Simulation summary

Task: estimate the r²SCAN+SOC result for AgAu₂SrGe [Imm2, No. 44].
Answer: energy of formation -0.46 eV/atom

Task: estimate the r²SCAN result for ScZn3AlO6 [R3m].
Answer: energy of formation -2.51 eV/atom

Q: What does MACE-MPA-0 (machine-learned potential) give for Co₆N [P-31m, No. 162]?
A: The energy of formation is 0.09 eV/atom.

Task: estimate the GGA-PBEsol result for Mo₂TiSiC₂ [P6₃/mmc, No. 194].
Answer: energy of formation -0.51 eV/atom

Task: estimate the r²SCAN+SOC result for Zn₂BeMgS₄ [R3m, No. 160] (remark: doubtful: it includes the strain energy of another functional's geometry).
Answer: energy of formation -1.16 eV/atom

Q: What does GGA-PBEsol give for Lu2S [P4/nmm]?
A: The energy of formation is -1.30 eV/atom.

Task: estimate the r²SCAN result for K₂RbNaOI₂ [I4mm, No. 107].
Answer: energy of formation -1.54 eV/atom

Task: estimate the HSE06 result for CuPtTiMg [F-43m, No. 216].
Answer: energy of formation -0.58 eV/atom

Task: estimate the HSE06 result for ordered MgAu₂Se₁.₅S₂.₅ [P1, No. 1].
Answer: energy of formation -0.41 eV/atom

Task: estimate the r²SCAN result for ordered Zr₀.₂₅Ti₀.₇₅Si [Pm, No. 6].
Answer: energy of formation -0.82 eV/atom

Q: What does OFR2 give for ordered ZrTe₀.₇₅Se₁.₂₅ [Cm, No. 8] (remark: doubtful: it includes the strain energy of another functional's geometry)?
A: The energy of formation is -1.28 eV/atom.

Task: estimate the PET-MAD-S 1.6 (machine-learned potential) result for CuZnPtHf [I-4m2, No. 119].
Answer: energy of formation -0.55 eV/atom

Task: estimate the GGA-PBEsol result for BeLiP [P6₃/mmc, No. 194].
Answer: energy of formation -0.54 eV/atom

Q: What does r²SCAN give for SnThK₂SeS₃ [Pm, No. 6]?
A: The energy of formation is -1.57 eV/atom.

Q: What does SCAN+rVV10 give for ZnSnSe₂ [P6₃mc, No. 186]?
A: The energy of formation is -0.48 eV/atom.

Q: What does optPBE-vdW give for PbCaSr₂Te₄ [P2/m, No. 10]?
A: The energy of formation is -1.44 eV/atom.

Task: estimate the HSE06 result for Au₂GeSb [R-3m, No. 166].
Answer: energy of formation 0.11 eV/atom

Q: What does r²SCAN give for MgInCu4 [F-43m]?
A: The energy of formation is -0.12 eV/atom.

Task: estimate the r²SCAN-L result for Ga₂Co₂Sr [I4/mmm, No. 139] (remark: doubtful: it includes the strain energy of another functional's geometry).
Answer: energy of formation -0.22 eV/atom

Task: estimate the LDA result for RuLaC₂ [Amm2, No. 38] (remark: doubtful: it includes the strain energy of another functional's geometry).
Answer: energy of formation -0.15 eV/atom

Q: What does optPBE-vdW give for CuNiSi4 [R-3m]?
A: The energy of formation is 0.03 eV/atom.

Q: What does MACE-MPA-0 (machine-learned potential) give for PNSe [I2₁2₁2₁, No. 24]?
A: The energy of formation is 0.05 eV/atom.

Task: estimate the GGA-PBEsol result for BiLaRb₂S₄ [P2/m, No. 10].
Answer: energy of formation -1.37 eV/atom

Task: estimate the WC result for ordered Mg₀.₂₅Cd₀.₇₅Se₀.₂₅S₀.₇₅ [R3m, No. 160].
Answer: energy of formation -0.82 eV/atom